r2SCAN gives a C monovacancy paired with substitutional Mg on the Si site in 4H-silicon carbide (4H polytype, charge -2, Cs symmetry, local vibrational mode: the highest of 3, mostly of atoms other than the defect's Mg, in a phonon gap) (remark: its lab check passed, but had no case like this) a harm. freq. of 700 1/cm.

r2SCAN+rVV10 predicts that the band of the bend of CH bonded to two C and Ru (mixed with the skeletal bend at CH bonded to two C and Ru; the 6th highest in wavenumber of 6 such; 5 modes per cell) at the reacting site before the step O-Ru(C5H5)(CO)2* + H2O → O-Ru(OH)(CO)2* + CpH (earlier: RuCpEt(CO)2 binds at O-H and loses Et as C2H6) on α-cristobalite SiO2(101) with 4.9 single silanols per nm² (1.6 nm² cell) (remark: such values missed their lab check in r2SCAN+rVV10) has an intensity-weighted band center in the harmonic approximation of 840 1/cm and a harmonic wavenumber after deuteration (H → D) of 660 1/cm.

r2SCAN predicts that substitutional N on the O site paired with substitutional Ca on the Hf site in monoclinic hafnium dioxide (P2₁/c) (charge +3, at a 3-fold site of O, C1 symmetry, local vibrational mode: the highest of 2) (remark: its lab check passed, but had no case like this; the structure may be metastable in r2SCAN) has a harm. freq. of 993 1/cm, an ω_harm (96-site cell, 1 k-point) of 996 1/cm and a harmonic vibrational frequency with the defect's ¹⁴N replaced by ¹⁵N of 971 1/cm.

rev-vdW-DF2 gives the band of the bend of OH bonded to two Al and Ru (the lower in wavenumber of 2 such; one mode per cell) at the reacting site after the step Ru(dmbd)(CO)3 → Ru(dmbd)(CO)2* + CO (dmbd = 2,3-dimethylbutadiene) on (0001)-oriented α-Al₂O₃ with a hydroxylated surface (15.3 bridging OH sites/nm²) (1.4 nm² supercell) (remark: such values missed their lab check in r2SCAN+rVV10; the product may have lower forms) a harm. freq. of 840 1/cm.

RPBE at r2SCAN's lattice predicts that Si on Ga's site next to a vacancy of Ga in wurtzite GaN (P63mc) (charge 0, C1 symmetry, local vibrational mode: the highest of 7, mainly a stretch of N-Si) (remark: the ground state's spin is unsure) has a harm. freq. of 914 1/cm.

rev-vdW-DF2 gives the band of the rock of CH3 bonded to Si (the 2nd highest in wavenumber of 3 such; 3 modes per cell) at the reacting site after the step SiMe3(NMe2) → SiMe3* + NMe2* on bare β-Si3N4(0001) (1.5 nm² cell) (remark: such values missed their lab check in r2SCAN+rVV10; the product may have lower forms) an intensity-weighted band center in the harmonic approximation of 806 1/cm.

RPBE at r2SCAN's lattice predicts that substitutional Te on the As site paired with substitutional B on the Ga site in gallium(III) arsenide (GaAs) (charge +1, C3v symmetry, local vibrational mode: the 2nd highest of 2) has an ω_harm (64-site cell, 1 k-point) of 445 1/cm.

PBEsol gives the band of the rock of CH3 bonded to N (mixed with the antisymmetric N-C stretch of CH3 bonded to N; the 4th highest in wavenumber of 4 such; one mode per cell) at the reacting site before the step O-H* + O-SiMe2(NMe2)* → (O)2SiMe2* + HNMe2 (earlier: SiMe2(NMe2)2 binds at O-H and loses NMe2 as HNMe2) on a-InGaZnO₄ with 6.9 surface OH sites per nm² (1.2 nm² supercell) (remark: such values missed their lab check in r2SCAN+rVV10; one small patch, and a learned potential made the glass) a harm. freq. of 1028 1/cm.